DFT results

the study of doping limits (r2SCAN+rVV10, against HSE06's band edges) predicts that InSe (P-3m1) has a lowest Fermi level attainable by p-type doping, referenced to the VBM of -0.48 eV.
the study of doping limits (r2SCAN+rVV10, against HSE06's band edges) gives magnesium gallium selenide (No. 166) a lowest Fermi level attainable by p-type doping, referenced to the VBM of 0.23 eV and an n-type dopability limit below the conduction-band minimum (CBM) of 0.03 eV.